First-principles data

α-cristobalite SiO2(101) with 4.9 single silanols per nm², N atom (in Cl2H3HfN2; bonded to 2 H, N and Hf) of the adsorbed product of the step O-HfCl3* + N2H4 → O-HfCl2(NHNH2)* + HCl (earlier: HfCl4 binds at O-H and loses Cl as HCl), coverage 0.61 per nm²; HSE06 ΔSCF on r²SCAN+rVV10 geometries (remark: not checked against measurements; the product may have lower forms); N 1s XPS chemical shift referenced to the N atom bonded to N and 2 H in the free N2H4 molecule: 0.73 eV
amorphous organosilicate dielectric (SiCOH) averaging 0.67 methyl groups per silicon atom (simulated as Si27C18O45H54), reaction Si-CH3 + NH3 → Si-NH2 + CH4 of one molecule with one Si-CH3 bond, one bond picked for low TS energy, initial length 1.83 Å, attacked Si coordination: 3 O + 1 C, leaving C coordination: 3 H + 1 Si (110°, 110°, 112° to the bond), values at the TS; r²SCAN+rVV10 (remark: the glass is a bond-switching model); Bader effective charge of the Si being attacked: 3.19 e; AIM charge on the departing carbon atom: -0.51 e; atoms-in-molecules (AIM) net charge of the molecule's nitrogen: -1.50 e; Bader charge of the transferred hydrogen: 0.45 e